According to r2SCAN, NbFe2Ir (P4/mmm) has a ⟨ε2^inter⟩ (800–2500 nm) of 42.

At the r2SCAN level, NbCuGeSi (P4/nmm) shows a ⟨ε2^inter⟩ (800–2500 nm) of 24.

According to r2SCAN, Y₂Pt₃Si₅ (Ibam) has a ⟨ε2^inter⟩ (800–2500 nm) of 30.

According to r2SCAN, Ba₂Cu₃AuSb₄ (P4̄m2) has a ⟨ε2^inter⟩ (800–2500 nm) of 17.

At the r2SCAN level, SrPtAgAl5 (Imm2) shows a ⟨ε2^inter⟩ (800–2500 nm) of 29.

At the r2SCAN level, Mg₂Zn₁₅Al₂ (R3̄m) shows a ⟨ε2^inter⟩ (800–2500 nm) of 88.

At the r2SCAN level, LaNiSn₂ (Cmcm) shows a ⟨ε2^inter⟩ (800–2500 nm) of 22.

According to r2SCAN, La₂Ir₄AlSn₃ (P4̄m2) has a ⟨ε2^inter⟩ (800–2500 nm) of 31.

At the r²SCAN+rVV10 level, zirconium silicon telluride (P4/nmm) shows a ⟨ε2^inter⟩ (800–2500 nm) of 14.

At the r2SCAN level, WFe₅ (P4/mmm) shows a ⟨ε2^inter⟩ (800–2500 nm) of 45.

At the r2SCAN level, ordered Hf₀.₅Zr₁.₅CTe (P3m1) shows a ⟨ε2^inter⟩ (800–2500 nm) of 30.

According to r2SCAN, Ca₃Ir₂As₃ (Cmcm) has a ⟨ε2^inter⟩ (800–2500 nm) of 22.

At the r2SCAN level, platinum diantimonide (Pnnm) shows a ⟨ε2^inter⟩ (800–2500 nm) of 13.

According to r²SCAN+rVV10, La₄PtTe₂S (P2/m) has a ⟨ε2^inter⟩ (800–2500 nm) of 16.

According to r2SCAN, Er5NiPb3 (P63/mcm) has a ⟨ε2^inter⟩ (800–2500 nm) of 29.

At the r2SCAN level, Mn₅Si (Cmmm) shows a ⟨ε2^inter⟩ (800–2500 nm) of 34.

According to r2SCAN, MnAl₂ (Pnma) has a ⟨ε2^inter⟩ (800–2500 nm) of 40.

According to r2SCAN, ordered LaNiGe₀.₅Si₀.₅ (P4mm) has a ⟨ε2^inter⟩ (800–2500 nm) of 24.

At the r2SCAN level, Ti6InAl (P-6m2) shows a ⟨ε2^inter⟩ (800–2500 nm) of 48.

According to r²SCAN+rVV10, Ba₃Sb₂F (Cmcm) has a ⟨ε2^inter⟩ (800–2500 nm) of 3.8.

At the r2SCAN level, VRuGe (P3̄m1) shows a ⟨ε2^inter⟩ (800–2500 nm) of 28.

According to r2SCAN, Mg2Au5Ga (Pbam) has a ⟨ε2^inter⟩ (800–2500 nm) of 42.

At the r2SCAN level, Y₂Ir₁₂Si₇ (P3̄) shows a ⟨ε2^inter⟩ (800–2500 nm) of 32.

At the r2SCAN level, Ta₅Al₄ (P6₃/mcm) shows a ⟨ε2^inter⟩ (800–2500 nm) of 41.

According to r2SCAN, SrMgGe₃ (Cmcm) has a ⟨ε2^inter⟩ (800–2500 nm) of 20.

At the r2SCAN level, YZrIn6 (P4/mmm) shows a ⟨ε2^inter⟩ (800–2500 nm) of 34.

At the r2SCAN level, Pd₄Cu₃In (I4/mmm) shows a ⟨ε2^inter⟩ (800–2500 nm) of 28.

At the r2SCAN level, CaLaIrGe₂ (C2/m) shows a ⟨ε2^inter⟩ (800–2500 nm) of 21.

According to r2SCAN, Sc₃IrB₇ (Cmcm) has a ⟨ε2^inter⟩ (800–2500 nm) of 25.

At the r2SCAN level, Nb₄VNi₄P₄ (I4/m) shows a ⟨ε2^inter⟩ (800–2500 nm) of 42.

According to r2SCAN, Ti₈C₄N₃ (C2/m) has a ⟨ε2^inter⟩ (800–2500 nm) of 30.

At the r²SCAN+rVV10 level, Ag₃ThI₂Br₆ (C2/m) shows a ⟨ε2^inter⟩ (800–2500 nm) of 2.3.